First-principles data

Ti₆CN₅ (P2/m) was studied in SCAN (remark: doubtful: it includes the strain energy of another functional's geometry), where its ΔHf equals -1.85 eV per atom.